Relaxed structures from a DFT study of Rh(PF3) adsorbed on Rh(111) precovered with 6.0 P per nm²

They can include metastable forms and reference structures, such as a clean host or a free molecule. Learned potentials proposed many of the starting structures, and made any amorphous part.

A slab (F3P7Rh65), relaxed in rev-vdW-DF2 with the first 32 atoms held:
75
Lattice="10.7803 0 0 -5.3901 9.336 0 0 0 25" pbc="T T F"
Rh 0 1.556 6
Rh 2.695 1.556 6
Rh 5.39 1.556 6
Rh 8.085 1.556 6
Rh -1.347 3.89 6
Rh 1.347 3.89 6
Rh 4.043 3.89 6
Rh 6.738 3.89 6
Rh -2.695 6.224 6
Rh 0 6.224 6
Rh 2.695 6.224 6
Rh 5.39 6.224 6
Rh -4.043 8.558 6
Rh -1.348 8.558 6
Rh 1.348 8.558 6
Rh 4.043 8.558 6
Rh 1.347 0.778 8.2
Rh 4.043 0.778 8.2
Rh 6.738 0.778 8.2
Rh 9.433 0.778 8.2
Rh 0 3.112 8.2
Rh 2.695 3.112 8.2
Rh 5.39 3.112 8.2
Rh 8.085 3.112 8.2
Rh -1.347 5.446 8.2
Rh 1.347 5.446 8.2
Rh 4.043 5.446 8.2
Rh 6.738 5.446 8.2
Rh -2.695 7.78 8.2
Rh 0 7.78 8.2
Rh 2.695 7.78 8.2
Rh 5.39 7.78 8.2
Rh 8.069 0.015 10.347
Rh 2.702 4.661 10.339
Rh -0.001 0.001 10.354
Rh 2.694 0.01 10.368
Rh -1.344 2.343 10.393
Rh 1.321 2.333 10.379
Rh 4.053 2.323 10.381
Rh 6.741 2.344 10.373
Rh 0.002 4.667 10.396
Rh 5.387 4.662 10.368
Rh 8.064 4.67 10.373
Rh -4.023 7.003 10.36
Rh -1.34 6.983 10.36
Rh 1.348 7.004 10.356
Rh 4.046 7.004 10.355
Rh -0.012 9.335 10.393
Rh -2.658 6.223 12.532
Rh 2.704 6.17 12.54
Rh 3.992 8.583 12.523
Rh 2.701 1.568 12.604
Rh 8.072 1.552 12.581
Rh -1.367 3.919 12.632
Rh 1.347 3.853 12.599
Rh 3.974 3.887 12.596
Rh 5.415 6.278 12.563
Rh -4.011 8.52 12.624
Rh -1.359 8.533 12.613
Rh 1.365 8.572 12.602
Rh 5.368 1.539 12.732
Rh -0.012 6.247 12.676
Rh -0.006 1.534 12.799
Rh 6.72 3.944 12.775
P 3.883 0.683 14.284
P 6.884 2.27 14.307
P -0.005 3.266 14.293
P 4.944 4.954 14.311
P 1.555 7.073 14.266
P 5.332 8.936 14.296
Rh 3.94 7.054 14.822
P 3.887 7.04 17.003
F 3.098 5.896 17.747
F 5.24 6.938 17.807
F 3.266 8.274 17.765

A slab (F3P7Rh65), relaxed in rev-vdW-DF2 with the first 32 atoms held:
75
Lattice="10.7803 0 0 -5.3901 9.336 0 0 0 25" pbc="T T F"
Rh 0 1.556 6
Rh 2.695 1.556 6
Rh 5.39 1.556 6
Rh 8.085 1.556 6
Rh -1.347 3.89 6
Rh 1.347 3.89 6
Rh 4.043 3.89 6
Rh 6.738 3.89 6
Rh -2.695 6.224 6
Rh 0 6.224 6
Rh 2.695 6.224 6
Rh 5.39 6.224 6
Rh -4.043 8.558 6
Rh -1.348 8.558 6
Rh 1.348 8.558 6
Rh 4.043 8.558 6
Rh 1.347 0.778 8.2
Rh 4.043 0.778 8.2
Rh 6.738 0.778 8.2
Rh 9.433 0.778 8.2
Rh 0 3.112 8.2
Rh 2.695 3.112 8.2
Rh 5.39 3.112 8.2
Rh 8.085 3.112 8.2
Rh -1.347 5.446 8.2
Rh 1.347 5.446 8.2
Rh 4.043 5.446 8.2
Rh 6.738 5.446 8.2
Rh -2.695 7.78 8.2
Rh 0 7.78 8.2
Rh 2.695 7.78 8.2
Rh 5.39 7.78 8.2
Rh 2.712 4.681 10.346
Rh -0.004 0.006 10.372
Rh 2.694 0.009 10.367
Rh 5.384 0 10.395
Rh 8.086 0.007 10.351
Rh -1.344 2.344 10.399
Rh 1.329 2.334 10.355
Rh 4.046 2.314 10.367
Rh 6.745 2.338 10.357
Rh 0.007 4.665 10.369
Rh 5.381 4.665 10.372
Rh 8.082 4.671 10.361
Rh -1.345 6.992 10.358
Rh 1.337 7.013 10.351
Rh 4.039 7.005 10.405
Rh 6.733 7.001 10.369
Rh 1.366 3.843 12.515
Rh -2.708 6.237 12.535
Rh 8.084 1.547 12.595
Rh 2.717 1.576 12.59
Rh -1.361 3.929 12.638
Rh 4.025 3.906 12.571
Rh 6.758 3.944 12.606
Rh -0.063 6.237 12.63
Rh -4.019 8.518 12.608
Rh -1.369 8.55 12.627
Rh 1.375 8.599 12.589
Rh 4.028 8.592 12.594
Rh 5.378 1.569 12.722
Rh 2.693 6.247 12.654
Rh 5.397 6.214 12.67
Rh 0.016 1.584 12.786
P 3.906 0.73 14.285
P 6.882 2.438 14.253
P 0.064 3.402 14.306
P 4.009 5.303 14.317
P 1.151 7.174 14.281
P 5.401 9.155 14.266
Rh 1.678 5.062 14.949
P 1.655 5.067 17.132
F 2.11 3.773 17.913
F 0.295 5.321 17.889
F 2.54 6.118 17.907

A slab (F3P7Rh65), relaxed in rev-vdW-DF2 with the first 32 atoms held:
75
Lattice="10.7803 0 0 -5.3901 9.336 0 0 0 25" pbc="T T F"
Rh 0 1.556 6
Rh 2.695 1.556 6
Rh 5.39 1.556 6
Rh 8.085 1.556 6
Rh -1.347 3.89 6
Rh 1.347 3.89 6
Rh 4.043 3.89 6
Rh 6.738 3.89 6
Rh -2.695 6.224 6
Rh 0 6.224 6
Rh 2.695 6.224 6
Rh 5.39 6.224 6
Rh -4.043 8.558 6
Rh -1.348 8.558 6
Rh 1.348 8.558 6
Rh 4.043 8.558 6
Rh 1.347 0.778 8.2
Rh 4.043 0.778 8.2
Rh 6.738 0.778 8.2
Rh 9.433 0.778 8.2
Rh 0 3.112 8.2
Rh 2.695 3.112 8.2
Rh 5.39 3.112 8.2
Rh 8.085 3.112 8.2
Rh -1.347 5.446 8.2
Rh 1.347 5.446 8.2
Rh 4.043 5.446 8.2
Rh 6.738 5.446 8.2
Rh -2.695 7.78 8.2
Rh 0 7.78 8.2
Rh 2.695 7.78 8.2
Rh 5.39 7.78 8.2
Rh 4.044 2.311 10.35
Rh 6.749 2.336 10.35
Rh 2.693 0.008 10.373
Rh -1.348 2.338 10.392
Rh 1.325 2.338 10.367
Rh 0.008 4.664 10.371
Rh 2.703 4.681 10.35
Rh 5.379 4.666 10.363
Rh 8.07 4.669 10.362
Rh -4.039 6.999 10.359
Rh -1.346 7.006 10.366
Rh 1.351 7.002 10.372
Rh 4.046 6.995 10.405
Rh -0.001 9.333 10.404
Rh 2.7 9.334 10.353
Rh 5.389 9.328 10.357
Rh 3.983 3.899 12.511
Rh -2.692 6.229 12.531
Rh 5.398 1.542 12.64
Rh 8.094 1.513 12.59
Rh 2.706 1.568 12.581
Rh -1.358 3.92 12.63
Rh 1.337 3.864 12.582
Rh 6.764 3.933 12.632
Rh -0.06 6.23 12.615
Rh 5.419 6.213 12.638
Rh -4.016 8.51 12.602
Rh 1.374 8.555 12.604
Rh 4.024 8.562 12.592
Rh 0.011 1.56 12.73
Rh -1.365 8.56 12.67
Rh 2.701 6.197 12.804
P 3.919 0.869 14.319
P 6.976 2.421 14.284
P 0.007 3.259 14.285
P 4.251 5.235 14.307
P 1.175 7.08 14.275
P 5.402 9.153 14.251
Rh 4.875 3.001 14.944
P 4.888 3.005 17.125
F 5.228 1.673 17.896
F 3.57 3.385 17.905
F 5.886 3.962 17.885

A slab (F3P7Rh65), relaxed in rev-vdW-DF2 with the first 32 atoms held:
75
Lattice="10.7803 0 0 -5.3901 9.336 0 0 0 25" pbc="T T F"
Rh 0 1.556 6
Rh 2.695 1.556 6
Rh 5.39 1.556 6
Rh 8.085 1.556 6
Rh -1.347 3.89 6
Rh 1.347 3.89 6
Rh 4.043 3.89 6
Rh 6.738 3.89 6
Rh -2.695 6.224 6
Rh 0 6.224 6
Rh 2.695 6.224 6
Rh 5.39 6.224 6
Rh -4.043 8.558 6
Rh -1.348 8.558 6
Rh 1.348 8.558 6
Rh 4.043 8.558 6
Rh 1.347 0.778 8.2
Rh 4.043 0.778 8.2
Rh 6.738 0.778 8.2
Rh 9.433 0.778 8.2
Rh 0 3.112 8.2
Rh 2.695 3.112 8.2
Rh 5.39 3.112 8.2
Rh 8.085 3.112 8.2
Rh -1.347 5.446 8.2
Rh 1.347 5.446 8.2
Rh 4.043 5.446 8.2
Rh 6.738 5.446 8.2
Rh -2.695 7.78 8.2
Rh 0 7.78 8.2
Rh 2.695 7.78 8.2
Rh 5.39 7.78 8.2
Rh 4.045 2.311 10.35
Rh 6.749 2.336 10.35
Rh 2.703 4.681 10.35
Rh 2.693 0.008 10.373
Rh -1.348 2.338 10.392
Rh 1.325 2.338 10.367
Rh 0.008 4.664 10.371
Rh 5.379 4.666 10.363
Rh 8.07 4.669 10.362
Rh -4.039 7 10.359
Rh -1.346 7.007 10.366
Rh 1.351 7.002 10.372
Rh 4.046 6.995 10.405
Rh -0.001 9.333 10.404
Rh 2.7 9.334 10.353
Rh 5.389 9.328 10.357
Rh 3.982 3.899 12.511
Rh -2.692 6.229 12.53
Rh 5.398 1.542 12.64
Rh 8.094 1.513 12.59
Rh 2.706 1.569 12.582
Rh -1.358 3.92 12.63
Rh 1.337 3.864 12.582
Rh 6.764 3.933 12.632
Rh -0.06 6.229 12.615
Rh 5.419 6.213 12.638
Rh -4.016 8.51 12.602
Rh 1.374 8.555 12.604
Rh 4.024 8.562 12.592
Rh 0.011 1.56 12.73
Rh -1.365 8.559 12.67
Rh 2.701 6.197 12.804
P 3.919 0.867 14.319
P 6.974 2.421 14.284
P 0.007 3.259 14.284
P 4.25 5.234 14.307
P 1.175 7.08 14.275
P 5.402 9.153 14.251
Rh 4.872 2.998 14.944
P 4.878 3 17.125
F 5.345 1.704 17.893
F 3.526 3.244 17.899
F 5.772 4.047 17.893

A slab (F3P7Rh65), relaxed in rev-vdW-DF2 with the first 32 atoms held:
75
Lattice="10.7803 0 0 -5.3901 9.336 0 0 0 25" pbc="T T F"
Rh 0 1.556 6
Rh 2.695 1.556 6
Rh 5.39 1.556 6
Rh 8.085 1.556 6
Rh -1.347 3.89 6
Rh 1.347 3.89 6
Rh 4.043 3.89 6
Rh 6.738 3.89 6
Rh -2.695 6.224 6
Rh 0 6.224 6
Rh 2.695 6.224 6
Rh 5.39 6.224 6
Rh -4.043 8.558 6
Rh -1.348 8.558 6
Rh 1.348 8.558 6
Rh 4.043 8.558 6
Rh 1.347 0.778 8.2
Rh 4.043 0.778 8.2
Rh 6.738 0.778 8.2
Rh 9.433 0.778 8.2
Rh 0 3.112 8.2
Rh 2.695 3.112 8.2
Rh 5.39 3.112 8.2
Rh 8.085 3.112 8.2
Rh -1.347 5.446 8.2
Rh 1.347 5.446 8.2
Rh 4.043 5.446 8.2
Rh 6.738 5.446 8.2
Rh -2.695 7.78 8.2
Rh 0 7.78 8.2
Rh 2.695 7.78 8.2
Rh 5.39 7.78 8.2
Rh 4.045 2.311 10.35
Rh 6.749 2.336 10.35
Rh 2.703 4.681 10.35
Rh 2.693 0.008 10.373
Rh -1.348 2.338 10.392
Rh 1.325 2.338 10.367
Rh 0.008 4.664 10.371
Rh 5.379 4.666 10.363
Rh 8.07 4.669 10.362
Rh -4.039 7 10.359
Rh -1.346 7.007 10.366
Rh 1.351 7.002 10.372
Rh 4.046 6.995 10.405
Rh -0.001 9.333 10.404
Rh 2.7 9.334 10.353
Rh 5.389 9.328 10.357
Rh 3.983 3.899 12.511
Rh -2.692 6.229 12.53
Rh 5.398 1.542 12.64
Rh 8.094 1.513 12.59
Rh 2.706 1.569 12.582
Rh -1.358 3.92 12.63
Rh 1.337 3.864 12.582
Rh 6.764 3.933 12.632
Rh -0.06 6.229 12.615
Rh 5.419 6.213 12.638
Rh -4.016 8.51 12.602
Rh 1.374 8.555 12.604
Rh 4.024 8.562 12.592
Rh 0.011 1.56 12.73
Rh -1.365 8.559 12.67
Rh 2.701 6.197 12.804
P 3.919 0.867 14.319
P 6.974 2.421 14.284
P 0.007 3.26 14.284
P 4.25 5.235 14.307
P 1.175 7.08 14.275
P 5.402 9.153 14.251
Rh 4.871 2.998 14.944
P 4.873 2.999 17.125
F 5.368 1.714 17.893
F 3.513 3.211 17.895
F 5.739 4.067 17.897
